[r2SCAN+rVV10 with HSE06 band edges] HfS3 (Cmcm), S vacancy, site 8g at 0.2 0.91 0.25: 300 K emission peak width (FWHM) for capture of a VBM hole by the -2 charge state = 0.40 eV
[r2SCAN with HSE06 band edges] monoclinic ordered Ga0.25Al0.75N (Pm, monoclinic), N_Ga, in the growth regime where the defect forms most readily: defect formation energy at the valence band maximum (q = +2) = 5.72 eV, defect formation energy at the valence band maximum (q = +1) = 6.77 eV, defect formation energy at the valence band maximum (q = 0) = 9.15 eV, defect formation energy at the valence band maximum (q = -1) = 11.69 eV, defect formation energy at the valence band maximum (q = -2) = 15.32 eV, defect formation energy at the valence band maximum (q = -3) = 19.35 eV
[r²SCAN] (0001)-oriented hexagonal SnRhY surface (P-62m, hexagonal), top layer Rh2Sn3, then Y3Rh and, on the other side, top layer Y3Rh, then Rh2Sn3: avg. surface energy γs = 1.53 J m-2, mean tensile surface stress averaged over in-plane directions = 1.1 N/m
[r²SCAN] hexagonal ReB2 (P63/mmc), (10-10) surface, ending in ReB2 over ReB2: direction-averaged surface stress (tensile positive) = -0.7 N/m
[r2SCAN with HSE06 band edges] monoclinic Dy2OS2 (P21/c, monoclinic), S_i, in the growth regime where the defect forms most readily (remark: further charges may be stable): defect formation energy at the valence band maximum (q = +2) = 0.50 eV, defect formation energy at the valence band maximum (q = +1) = 1.06 eV, defect formation energy at the valence band maximum (q = 0) = 1.46 eV, defect formation energy at the valence band maximum (q = -1) = 4.15 eV, defect formation energy at the valence band maximum (q = -2) = 6.56 eV
[HSE06] zinc-blende ZnSe (F-43m, cubic), Fe_Zn: zero-phonon line for electron capture in charge state +1 = 2.09 eV, lattice relaxation energy for electron capture by the +1 charge state = 0.25 eV, average vibrational quantum for electron capture by a centre of charge +1 = 25 meV, lower bound on the Huang–Rhys factor S for electron capture in charge state +1 = 10.1, classical barrier for nonradiative electron capture in the +1 charge state = 3.34 eV, peak emission energy Eem for electron capture at charge +1 (if radiative) = 1.84 eV
[r²SCAN] (100)-oriented orthorhombic Ta2C surface (Pnnm, orthorhombic), top layer a half layer of C, then 2 Ta: surface relaxation Δz of the outer C atoms (relative to the slab center, outward positive) = -0.28 Å
[r2SCAN with HSE06 band edges] half-Heusler BiPdY: p-type pinning energy E_pin(p) − E_VBM = -1.57 eV, n-type doping limit (E_CBM − EF) = -0.61 eV
[r2SCAN+rVV10 with HSE06 band edges] rhombohedral Al2MgSe4 (R-3m, rhombohedral), V_Al (remark: further charges may be stable): zero-phonon line for electron capture in charge state -1 = 1.07 eV, lattice relaxation energy for electron capture by the -1 charge state = 1.39 eV, average vibrational quantum for electron capture by a centre of charge -1 = 23 meV, lower bound on the Huang–Rhys factor S for electron capture in charge state -1 = 60.4, classical barrier for nonradiative electron capture in the -1 charge state = 0.02 eV
[r²SCAN] cubic WTa (Pm-3m, cubic), dilute Mo impurity (remark: it replaces W; with a chemical potential of -0.18 eV for the replaced atom): heat of solution with respect to the pure elemental solute = -0.37 eV
[r2SCAN+rVV10] (01-2)-oriented triclinic GeVTe3 surface (P-1, triclinic), top layer Te, then Ge: E_vac − EF = 4.96 eV
[r2SCAN with HSE06 band edges] Y2OS2 (P21/c), Mg on Y's site, site 4e at 0.08 0.14 0.32 (remark: further charges may be stable): number of unpaired spins in charge state 0 = 1, number of unpaired spins in charge state -1 = 0.00
[r2SCAN with HSE06 band edges] Sc3Ga5O12 (Ia-3d), N on O's site (remark: further charges may be stable): number of unpaired spins in charge state +3 = 2, number of unpaired spins in charge state +2 = 1, number of unpaired spins in charge state +1 = 0.00, number of unpaired spins in charge state -1 = 0.00
[HSE06] (101)-oriented tetragonal CaBa2O2F2 surface (I4/mmm, tetragonal), top layer CaO, then F, from the bulk band edges: EA = 0.27 eV
[r2SCAN+U] (021)-oriented orthorhombic Sc2MnTeO8 surface (Cmmm, orthorhombic), top layer a half layer of TeO2, then O: surface relaxation Δz of the outer O atoms (relative to the slab center, outward positive) = 0.44 Å, surface relaxation Δz of the outer Te atoms (relative to the slab center, outward positive) = 0.07 Å
[r2SCAN+rVV10] BaAu2SbAs (P21/m), (010) surface, ending in BaAu2SbAs over BaAu2SbAs: direction-averaged surface stress (tensile positive) = 1.8 N/m
[HSE06] α-quartz SiO2 (P3221, trigonal), Hf_Si–Li_i complex (remark: the host may rearrange around Hf_Si–Li_i(-1)): total magnetisation (charge state -1) = 0 μ_B
[HSE06] monoclinic Ga3Cu3Te4Se2 (C2, monoclinic), F_Se, 2a site at (0, 0.25, 0): transition level (−/+) above Ev = 0.77 eV, transition level (−/+) below Ec = 0.54 eV
[r2SCAN with HSE06 band edges] tetragonal Au2Sr4BaO8 (I4/mmm, tetragonal), V_Au: number of unpaired spins in charge state +3 = 0.00, number of unpaired spins in charge state +2 = 1, number of unpaired spins in charge state 0 = 1, number of unpaired spins in charge state -1 = 0.00, number of unpaired spins in charge state -2 = 1, number of unpaired spins in charge state -3 = 0.00
[r2SCAN on a learned potential's paths] Ba2HfO4 (Pbam), Ba migration by the vacancy mechanism, charge: 2, path: the easiest that leads in all three directions: 3D migration barrier = 1.46 eV
[r2SCAN with HSE06 band edges] rhombohedral GaInZn3O6 (R3m, rhombohedral), V_Zn, under growth conditions most conducive to the defect, on the 3a site at (0, 0, 0.12) (remark: further charges may be stable): defect formation energy at the valence band maximum (q = -2) = 6.86 eV
[HSE06] wurtzite GaN (P63mc, hexagonal), C_Ga–V_Ga complex (remark: shallow levels aren't counted): most positive stable charge state = 2 e, lowest charge at which the defect is stable = -2 e
[DD-RSH-CAM] cubic ordered Mg0.25Hg0.75Se (P-43m, cubic), Li_Mg: transition level (−/+) above Ev = 0.35 eV, transition level (−/+) below Ec = 0.68 eV
[r2SCAN+rVV10 with HSE06 band edges] dehydroxylated pyrophyllite (Al2Si4O11) (P-1), Ti on Al's site: 300 K emission peak width (FWHM) for capture of a VBM hole by the 0 charge state = 0.80 eV